Simulation summary

Au on C's site in C (space group Fd-3m) (net spin 1 μB at charge +2 and 2 μB at charge +1) was studied in HISS (remark: the spin is unsure; from an extrapolated curve; such barriers missed their lab check, and real ones can be far lower), where its classical h⁺ capture barrier (CCD curve crossing, q_initial = +1) equals 0.33 eV.

Within DD-r2SCAN, a Pd atom occupying a Ga lattice site (PdGa) in beta-Ga2O3 (on the Ga site with 6 O neighbours at a mean 2.00 Å, net spin 1 μB at charge 0 and 2 μB at charge -1) (remark: the host also self-traps holes; from an extrapolated curve; such barriers missed their lab check, and real ones can be far lower) is found to have a classical h⁺ capture barrier (CCD curve crossing, q_initial = -1) of 1.05 eV.

Within DD-r2SCAN, an Al–O defect pair (Al_Si–O_i) in diamond cubic Si (net spin 0 μB at charge +1 and 1 μB at charge 0) (remark: one charge is never the lowest (negative U); one vibration describes it poorly; such barriers missed their lab check, and real ones can be far lower) is found to have a classical h⁺ capture barrier (CCD curve crossing, q_initial = 0) of 0.34 eV.

A vanadium atom occupying a Zn lattice site in wurtzite ZnO (net spin 1 μB at charge +2 and 2 μB at charge +1) was studied in r2SCAN meta-GGA (remark: from an extrapolated curve; such barriers missed their lab check, and real ones can be far lower), where its electron capture barrier Eb (classical, CCD, initial charge state q = +2) equals 0.06 eV, its Marcus-theory energy barrier to electron capture, initial charge +2 equals 0.06 eV and its Marcus barrier for hole capture in charge state +1 equals 0.00 eV.

A Fe atom occupying a Zr lattice site (FeZr) in monoclinic ZrO2 (space group P21/c, #14) (net spin 6 μB at charge +2 and 5 μB at charge +1) was studied in HISS (remark: the host also self-traps holes; such barriers missed their lab check, and real ones can be far lower), where its classical h⁺ capture barrier (CCD curve crossing, q_initial = +1) equals 0.04 eV and its Marcus barrier for hole capture in charge state +1 equals 0.04 eV.

Within HSE06 hybrid DFT, an As atom occupying an Al lattice site (AsAl) in α-Al2O3 (net spin 1 μB at charge -3 and 0 μB at charge -4, in a metastable form at charge -3) (remark: one charge is never the lowest (negative U); an unsure charge correction; the carrier changes its orbital on the way; such barriers missed their lab check, and real ones can be far lower) is found to have an electron capture barrier Eb (classical, CCD, initial charge state q = -3) of 0.04 eV and a Marcus-theory energy barrier to electron capture, initial charge -3 of 0.01 eV.

A Fe atom occupying a Ti lattice site (FeTi) in anatase (TiO2) (net spin 3 μB at charge +1 and 4 μB at charge 0) was studied in DD-r2SCAN (remark: the same atoms are lower as another defect; from an extrapolated curve; such barriers missed their lab check, and real ones can be far lower), where its electron capture barrier Eb (classical, CCD, initial charge state q = +1) equals 0.63 eV.

Within r2SCAN meta-GGA, a N–Ta defect pair (NO–TaHf) in m-HfO2 (on the O site with 3 Hf neighbours at a mean 2.08 Å, net spin 1 μB at charge +3 and 0 μB at charge +2, in a metastable form at charge +2) (remark: one charge is never the lowest (negative U); the pair isn't bound at some charges; the host also self-traps holes; such barriers missed their lab check, and real ones can be far lower) is found to have a classical h⁺ capture barrier (CCD curve crossing, q_initial = +2) of 0.01 eV and a Marcus barrier for hole capture in charge state +2 of 0.01 eV.

A Be–Ti defect pair (BeSi–TiSi) in 4H-SiC (on the hexagonal site of Si and the quasi-cubic site of Si, net spin 1 μB at charge -1 and 0 μB at charge -2) was studied in HSE06 hybrid DFT (remark: the carrier changes its orbital on the way; such barriers missed their lab check, and real ones can be far lower), where its electron capture barrier Eb (classical, CCD, initial charge state q = -1) equals 0.66 eV and its Marcus-theory energy barrier to electron capture, initial charge -1 equals 1.07 eV.

Pd on In's site in bixbyite In2O3 (space group Ia-3) (on the In site with 6 O neighbours at a mean 2.18 Å, net spin 0 μB at charge +1 and 1 μB at charge 0) was studied in HSE06 hybrid DFT (remark: such barriers missed their lab check, and real ones can be far lower), where its electron capture barrier Eb (classical, CCD, initial charge state q = +1) equals 0.16 eV.

An Y atom occupying a Sn lattice site (YSn) in rutile SnO2 (space group P42/mnm, #136) (net spin 1 μB at charge 0 and 0 μB at charge -1) was studied in HISS (remark: such barriers missed their lab check, and real ones can be far lower), where its electron capture barrier Eb (classical, CCD, initial charge state q = 0) equals 0.35 eV.

Within HISS, Ge on P's site in zinc-blende GaP (space group F-43m) (net spin 1 μB at charge 0 and 0 μB at charge -1) (remark: from an extrapolated curve; such barriers missed their lab check, and real ones can be far lower) is found to have an electron capture barrier Eb (classical, CCD, initial charge state q = 0) of 1.96 eV, a classical h⁺ capture barrier (CCD curve crossing, q_initial = -1) of 0.05 eV and a Marcus barrier for hole capture in charge state -1 of 0.01 eV.

A B–N defect pair (BGe–NGe) in α-Ge (net spin 0 μB at charge 0 and 1 μB at charge -1) was studied in r2SCAN meta-GGA (remark: the pair isn't bound at some charges; from an extrapolated curve; such barriers missed their lab check, and real ones can be far lower), where its electron capture barrier Eb (classical, CCD, initial charge state q = 0) equals 0.03 eV and its classical h⁺ capture barrier (CCD curve crossing, q_initial = -1) equals 0.27 eV.

A B–vacancy defect pair (BGa–VAs) in ZB GaAs (net spin 0 μB at charge +1 and 1 μB at charge 0, in a metastable form at charge 0) was studied in DD-r2SCAN (remark: such barriers missed their lab check, and real ones can be far lower), where its electron capture barrier Eb (classical, CCD, initial charge state q = +1) equals 0.34 eV, its Marcus-theory energy barrier to electron capture, initial charge +1 equals 0.08 eV and its Marcus barrier for hole capture in charge state 0 equals 0.91 eV.

Within HSE06 hybrid DFT, an O–O defect pair (O_i–O_i) in beta-Si3N4 (net spin 1 μB at charge -1 and 0 μB at charge -2) (remark: such barriers missed their lab check, and real ones can be far lower) is found to have an electron capture barrier Eb (classical, CCD, initial charge state q = -1) of 1.03 eV, a Marcus-theory energy barrier to electron capture, initial charge -1 of 0.51 eV and a Marcus barrier for hole capture in charge state -2 of 0.16 eV.

Within r2SCAN meta-GGA, a Be–Ca defect pair (BeGa–CaGa) in wurtzite GaN (net spin 0 μB at charge 0 and 1 μB at charge -1) (remark: one vibration describes it poorly; such barriers missed their lab check, and real ones can be far lower) is found to have an electron capture barrier Eb (classical, CCD, initial charge state q = 0) of 0.14 eV.

Within DD-r2SCAN, a Pt atom occupying a Mg lattice site (PtMg) in rocksalt MgO (net spin 1 μB at charge +1 and 2 μB at charge 0) (remark: the carrier changes its orbital on the way; from an extrapolated curve; such barriers missed their lab check, and real ones can be far lower) is found to have a classical h⁺ capture barrier (CCD curve crossing, q_initial = 0) of 0.83 eV.

A Ni atom occupying an Y lattice site (NiY) in cubic Y2O3 (on the Y site with 6 O neighbours at a mean 2.28 Å, net spin 1 μB at charge +2 and 0 μB at charge +1, in a metastable form at charge +2) was studied in HSE06 hybrid DFT (remark: the same atoms are lower as another defect; from an extrapolated curve; such barriers missed their lab check, and real ones can be far lower), where its electron capture barrier Eb (classical, CCD, initial charge state q = +2) equals 1.94 eV.

A P–vacancy defect pair (PSi–VSi) in zincblende Si0.5Ge0.5 (an ordered alloy, net spin 1 μB at charge 0 and 2 μB at charge -1) was studied in HSE06 hybrid DFT (remark: the spin is unsure; the same atoms are lower as another defect; from an extrapolated curve; such barriers missed their lab check, and real ones can be far lower), where its electron capture barrier Eb (classical, CCD, initial charge state q = 0) equals 0.47 eV.

Within HISS, a N atom occupying a S lattice site (NS) in zincblende ZnS (space group F-43m, #216) (net spin 0 μB at charge +1 and 1 μB at charge 0) (remark: it has rearranged away from the named sites; a lower electronic state was found; the carrier changes its orbital on the way; one vibration describes it poorly; such barriers missed their lab check, and real ones can be far lower) is found to have a classical h⁺ capture barrier (CCD curve crossing, q_initial = 0) of 1.13 eV.

A C atom occupying a La lattice site (CLa) in A-La2O3 (net spin 1 μB at charge +2 and 0 μB at charge +1) was studied in DD-r2SCAN (remark: the same atoms are lower as another defect; such barriers missed their lab check, and real ones can be far lower), where its electron capture barrier Eb (classical, CCD, initial charge state q = +2) equals 1.46 eV.

Within r2SCAN meta-GGA, a La atom occupying a Ca lattice site (LaCa) in cubic CaF2 (net spin 1 μB at charge 0 and 0 μB at charge -1, in a metastable form at charge 0) (remark: such barriers missed their lab check, and real ones can be far lower) is found to have an electron capture barrier Eb (classical, CCD, initial charge state q = 0) of 0.04 eV and a Marcus-theory energy barrier to electron capture, initial charge 0 of 0.04 eV.

Within DD-r2SCAN, a Zn atom occupying a Hf lattice site (ZnHf) in zircon-type HfSiO4 (net spin 2 μB at charge +2 and 1 μB at charge +1) (remark: the same atoms are lower as another defect; from an extrapolated curve; such barriers missed their lab check, and real ones can be far lower) is found to have a classical h⁺ capture barrier (CCD curve crossing, q_initial = +1) of 0.04 eV and a Marcus barrier for hole capture in charge state +1 of 0.06 eV.

A C atom occupying an O lattice site (CO) in ordered Hf0.5Zr0.5O2 (space group Pc, #7) (on the O site with 2 Hf + 2 Zr neighbours at a mean 2.19 Å, net spin 0 μB at charge +2 and 1 μB at charge +1, in a metastable form at charge +2) was studied in DD-r2SCAN (remark: one charge is never the lowest (negative U); such barriers missed their lab check, and real ones can be far lower), where its electron capture barrier Eb (classical, CCD, initial charge state q = +2) equals 0.76 eV and its Marcus-theory energy barrier to electron capture, initial charge +2 equals 0.64 eV.